Simulation summary

Crystal	Case	Method	Remark	Result
Zr diffusing along the Cu(111)/TiN(111) CSL interface (N termination)	matched at 4:3 surface cells, rotated by 30°, TiN strained by -2.4% and -2.4%	GGA-PBEsol	the same calculation in r2SCAN missed its lab check; an idealized interface	ΔE_sub of Zr relative to the most stable Zr state there 0.01 eV; E(Zr_Cu + V_Cu pair) − E(most stable Zr state there) 0.00 eV
Zr diffusion along the (11-21)[1-100] symmetric tilt grain boundary in hcp Ru	-	GGA-PBEsol	the same calculation in r2SCAN missed its lab check	ΔE_sub of Zr relative to the most stable Zr state there 0.00 eV; E(Zr_Ru + V_Ru pair) − E(most stable Zr state there) 1.36 eV